According to r2SCAN meta-GGA, the Se vacancy adjacent to N substituting for Se in 2H-WSe2 (No. 194) (2H phase, at the experimental lattice parameters, q = -1) (remark: the ground state's spin is unsure) has a QTAIM charge of a single W atom 1.6 Å away from the defect centre of 1.17 e, a mean Bader charge on 2 Se atoms at 2.7 Å from the defect centre of -0.59 e, a QTAIM charge of a single W atom 2.7 Å away from the defect centre of 0.92 e, a QTAIM charge of a single W atom 2.8 Å away from the defect centre of 1.31 e, a QTAIM charge of a single Se atom 3.5 Å away from the defect centre of -0.57 e and a QTAIM charge of a single W atom 3.5 Å away from the defect centre of 0.92 e.

According to r2SCAN meta-GGA, Cu self-diffusion along the coincidence interface of Cu(111) with O-terminated α-quartz SiO2(0001) (matched at 4:1 surface cells, rotated by 0°, SiO2 strained by 2.8% and 2.8%) (remark: this method missed its lab check; an idealized interface) has a diffusion barrier of the Cu vacancy along [-101] of 0.89 eV and a diffusion barrier of the Cu vacancy along [1-21] of 0.89 eV.

According to HSE06 on r2SCAN+rVV10 geometries, Ga-substituted m-phase Hf0.5Zr0.5O2 (P21/c) with a Ga cation fraction of 6.25% and a compensating O-vacancy fraction of 1.56% (in-plane cell vectors of the polar phase's (111) plane scaled by -1% biaxial strain, own orientation of lowest energy, one special quasi-random Hf15Zr15Ga2O63 cell) (remark: not checked against measurements; the monoclinic phase is strongly distorted) has a film energy relative to the polar orthorhombic phase (Pca2_1) film of -20.9 meV per formula unit.

According to B2GP-PLYP-D3(BJ)//ωB97X-D3(BJ), gaseous RhCp(CO)(PF3) (name: carbonyl(cyclopentadienyl)(trifluorophosphine)rhodium) (remark: not checked against measurements) has a vertical IP of 7.82 eV, an adiabatic ionization energy of 7.56 eV, an adiabatic EA of 0.77 eV and a vertical detachment energy of the anion of 1.65 eV.

At the r2SCAN meta-GGA level, an O atom (bonded to 1 Ga and 2 Zn; 3.74 Å from the defect) at an O vacancy (charge 0; the missing O was bonded to 1 Ga and 2 Zn; nearest metals Zn at 1.8 Å, Zn at 2.4 Å, Ga at 3.5 Å, Zn at 3.6 Å and Zn at 3.6 Å) in amorphous InGaZnO4 (a-InGaZnO4) (remark: such values missed their lab check; a learned potential made the glass; it may ionize in a larger cell; includes a lasting rearrangement of the glass) shows a C_Q(¹⁷O) of -4.01 MHz and a quadrupole asymmetry parameter η of 0.72.

According to r2SCAN meta-GGA, Er-doped wurtzite GaN with Er on 33.3% of cation sites (unstressed, one Ga32Er16N48 SQS, uniform polarity inversion across the flat-layer hexagonal state) (remark: not checked against measurements) has a switching barrier E_b of 258.0 meV per formula unit, a reaction energy of polarization switching, E_final − E_initial, without dopant rearrangement of 1.3 meV per formula unit and a spontaneous polarisation along c, taken as half the switched charge of 108.4 μC cm⁻².

At the LAK + Boltzmann transport level, Si adatom on fcc Cu(110), one per surface cell (slab cell with in-plane area A = 108 Å^2) (remark: the same calculation in r2SCAN missed its lab check) shows a drift-momentum loss fraction 1 − p on electron scattering (specular = 0) of 0.454, an excess resistivity × film thickness per surface, thick-film limit, mean over current directions of 5.98 μΩ cm nm, an excess resistivity × film thickness per surface, thick-film limit, for current flow along [1-10] of 5.25 μΩ cm nm, an excess resistivity × film thickness per surface, thick-film limit, for current flow along [001] of 6.73 μΩ cm nm, a diffuse surface scattering cross section per defect of 37.3 Å² and a rise in ρd above the clean-surface value, normalised to one defect per nm² of 4.91 μΩ cm nm.

According to transition-state theory on optB88-vdW//r2SCAN+rVV10, the reaction PH2(tBu) → PH2* + tBu* (PH2(tBu) = (tert-butyl)phosphine) on bare Si(100), with buckled dimers (p(2×2)) (1.18 nm² cell, gas at 10 Pa) (remark: r2SCAN+rVV10 missed its lab check on sticking probabilities; a higher saddle may lie on the way; a lower path may exist; with estimated vibrations) has a lg(r_net / s⁻¹) per site, competing pathways excluded, T = 150 °C of -3.9, a lg(r_net / s⁻¹) per site, competing pathways excluded, T = 250 °C of -0.7, a lg(r_net / s⁻¹) per site, competing pathways excluded, T = 350 °C of 1.0 and a lg(r_net / s⁻¹) per site, competing pathways excluded, T = 450 °C of 1.1.

According to r2SCAN+rVV10, acetylacetone (enol) adsorbed on fluorinated α-Al2O3(0001), with 15.3 bridging F per nm² (molecularly adsorbed at 0.73 per nm²) has a deformation energy of the surface of 0.01 eV, an adsorbate deformation energy of 0.00 eV, an adsorbate-surface interaction energy E_int at the adsorbed geometry of -0.48 eV and a nonlocal vdW term of the adsorption energy of -0.34 eV.

According to r2SCAN molecular dynamics, one impact of a neutral 5 eV H atom on a-SiO2 (free OH areal density 1.4 nm⁻²) (incidence ⊥ surface, O 0.34 Å off the incident axis at depth 0.6 Å, Si 1.46 Å off it at depth 1.2 Å, slab T = 0 K, depth from the top host atom (+ below, − above)) (remark: one trajectory, not a mean; a learned potential made the glass) has a PE gain (t = 12.4 fs) of 0.38 eV, a PE gain (t = 14.7 fs) of 0.28 eV, a PE gain (t = 17 fs) of 0.41 eV, a PE gain (t = 19.3 fs) of 0.50 eV and a PE gain (t = 60.6 fs) of 0.60 eV.

According to r2SCAN+rVV10//rev-vdW-DF2, AlCl on Al/Ni-terminated NiAl(110) (remark: the same calculation in rev-vdW-DF2 missed its lab check on binding energies) has an adsorption Gibbs free energy ΔG_ads(T, p) at T = 200 °C and p = 10 Pa, harmonic approximation of -1.70 eV, an adsorption Gibbs free energy ΔG_ads(T, p) at T = 300 °C and p = 10 Pa, harmonic approximation of -1.47 eV and an adsorption Gibbs free energy ΔG_ads(T, p) at T = 400 °C and p = 10 Pa, harmonic approximation of -1.23 eV.

According to LDA on rescaled PBEsol geometries, a (335)-oriented surface of TiN (No. 225) (unreconstructed, vicinal to N-terminated (111), second most stable step-edge termination (PBEsol, mid-range chemical potentials), lowest-coordinated atom 3-fold Ti, deficit of 1.3 N atoms per period relative to bulk plus terraces) (remark: not checked against measurements) has a surface energy γ (chemical potentials midway between the pure elements' limits) of 3.60 J/m^2.

According to r2SCAN+rVV10, a C atom (bonded to H and 2 C; one of 2 alike) of intact adsorbed pyrrole on pristine CoSi2(111) terminated by a complete Si–Co–Si triple layer (coverage 0.91 × 10¹⁴ cm⁻²) has a length of the C–H bond of 1.08 Å, a minimum bond distance r_min(C–C) of 1.38 Å, a largest bond length d(C–C) of 1.40 Å and a z coordinate relative to the highest non-hydrogen atom of the slab without adsorbate of 3.2 Å.

According to r2SCAN+rVV10//rev-vdW-DF2, NH3* + Cl* → NH2* + HCl* on Ni(111) (remark: not checked against measurements) has a reaction energy with each species adsorbed separately of 1.90 eV.

According to ωB97M-V//ωB97X-D3(BJ), the product complex of the gas-phase protolysis MoH2Cp2 + N2H4 → MoH(NH2NH)Cp2 + H2 (2S+1 = 1) (remark: not checked against measurements) has an enthalpy minus the summed enthalpies of the isolated reactants, all at 298 K of 158.5 kJ mol⁻¹.

At the r2SCAN-D4//ωB97X-D3(BJ) level, the gas-phase dissociative ionization e⁻ + In(O)Me → InMe⁺ + O + 2 e⁻ (remark: not checked against measurements) shows a thermodynamic energy threshold E_thr at 0 K of 10.87 eV.

At the ωB97M-V//ωB97X-D3(BJ) level, gaseous SiF3(SH) (name: trifluoro(sulfanyl)silane) shows an E(cation, optimized) − E(cation, neutral geometry) of -0.50 eV.

According to r2SCAN+rVV10, rock salt Al0.67Sc0.33N with Be on 12.5% of the cation sites and compensating vacancies on 4.17% of the N sites (stress-free, one quasi-random Al26Sc16Be6N46 cell) has a cell volume normalized per cation site of 18.88 Å^3.

At the PBE0-D3(BJ)//ωB97X-D3(BJ) level, the gas-phase dissociation Ni(CO)3(N2) → Ni(CO)2(N2) + CO (remark: not checked against measurements) shows a BDE at 0 K of 1.09 eV.

According to r2SCAN+rVV10, wurtzite GaN alloyed with Zn and Nb at 8.33% and 4.17% of the cation sites, respectively (unstressed, one Ga42Zn4Nb2N48 SQS, uniform polarity inversion across the flat-layer hexagonal state) (remark: not checked against measurements) has a switching barrier E_b of 413.1 meV per formula unit, a reaction energy of polarization switching, E_final − E_initial, without dopant rearrangement of 2.6 meV per formula unit and a spontaneous polarisation along c, taken as half the switched charge of 132.1 μC cm⁻².

At the harmonic transition-state theory on rev-vdW-DF2 level, the reaction NH3* → NH2* + H* on Mo(110) precovered with 1.7 C6H6 per nm² (1.75 nm² cell) (remark: this method missed its lab check on clean surfaces' barriers) shows a log10 of the forward rate coefficient in s⁻¹ at 200 °C of 7.0, a log10 of the forward rate coefficient in s⁻¹ at 300 °C of 7.9, a log10 of the forward rate coefficient in s⁻¹ at 400 °C of 8.6 and a log10 k_b (s⁻¹ per site, unit coverages) at 300 °C of -1.2.

According to DFT (PBEsol), In-doped wurtzite Al0.83Sc0.17N with In on 12.5% of cation sites (zero stress, single Al34Sc8In6N48 SQS, lowest-energy unconstrained switching path found, 48 f.u. reversed) (remark: not checked against measurements) has a switching barrier E_b of 73.6 meV per formula unit.

According to r2SCAN meta-GGA, a Ga atom (neighbours O at 1.85, 1.90, 1.95 and 2.02 Å; H at 1.68 Å; nearest metal In at 3.11 Å; 1.68 Å from the defect) at an O vacancy holding one H (charge +1; as H on metal; the missing O was bonded to 1 In and 3 Ga; nearest metals Ga at 1.8 Å, In at 2.0 Å, Ga at 2.5 Å, Ga at 2.7 Å and Ga at 3.0 Å) in amorphous indium gallium oxide with an atomic In:Ga ratio of 1:1 (remark: not checked against measurements; a learned potential made the glass; without the cell's charged background, about 0.2 eV higher per unit of positive charge; with the core hole its sign may differ) has a ΔE_B(Ga 1s, initial state) with respect to the pristine-film Ga average of 0.33 eV and an initial-state Ga 1s core-level shift (CLS) from the same atom's binding energy in the pristine structure of 0.35 eV.

At the r2SCAN meta-GGA level, Ta diffusing by the vacancy mechanism in W2N (No. 141) (substituting for W, as a complex with a vacant W site) shows a Bader charge on Ta at the saddle point of 1.29 e, a Ta magnetic moment at the saddle point of 0.0 μ_B, a saddle-point relaxation volume of 4.4 Å^3, a d_min(Ta-N) at the TS of 2.14 Å and a d_min(Ta-W) at the TS of 2.67 Å.